DFT results

CaH4CdO4 (space group P2/m), sheet, 2 layers by HSE06@PBE → conduction band minimum below the vacuum level 1.5 eV
rock-salt PbTe (space group Fm-3m), (110) surface, 13.9 Å film by HSE06@PBE → calculated Eg^dir 1.330 eV; vs measured: bulk PbTe (rocksalt, Fm-3m): smallest direct gap 0.32 eV (300 K, direct)
WSe2, sheet by HSEsol → conduction band minimum below the vacuum level 3.4 eV
rhombohedral MgScAlO4 (space group #160) by rigid-ion Morse (force field) → average volume per atom 11 Å3/atom
polar orthorhombic ZrO2, (1 0 0) surface, 10.6 Å thin film by DFT-PBE → mean nearest-neighbor separation 2.025 Å, geometric slab thickness excluding atomic radii 10.27 Å, minimum interatomic distance 1.986 Å
trigonal Ga3AsSb2 (space group #156), neutral vacant As site, +3% biaxial strain in the (0001) plane (cubic {111}), 24-atom supercell, referenced to the pure elements by DFT-PBE (remark: doubtful: it includes the strain energy of another functional's geometry) → defect formation energy 2.1 eV
α-cristobalite GeO2 (space group #92), (0 0 1) surface, 7.2 Å thin film by PBE+D3(BJ) (remark: doubtful: it includes the strain energy of another functional's geometry) → surface energy 1.5 J/m2
PtAg (space group P-6m2), Ni substituting for Pt, 12.5% Ni by DFT-PBE → D(E) averaged from about 0.4 eV below to about 0.4 eV above EF 0.579 states/eV per atom
ordered W0.5Mo0.5Se2, neutral vacant W site in a sheet, 36-atom supercell, referenced to the pure elements by DFT-PBEsol → defect formation energy 5.9 eV
cubic Y3Au3Sb4 (space group #220), neutral vacant Sb site, supercell size: 40 atoms by DFT-r2SCAN → net spin magnetic moment per cell 0.993 Bohr magnetons, largest single-site spin moment (m_max) 0.050 Bohr magnetons
Janus SnSSe, 2D sheet, layer number N = 1 by RPBE+D3 (remark: doubtful) → IP 5.9 eV
Mo3Te5Se, 2D sheet by DFT-PBEsol (remark: doubtful: the cell and its end members may not have kept one structure) → ΔE_mix vs. isostructural 2D MoTe2 and 2D MoSe2 6.017 meV per atom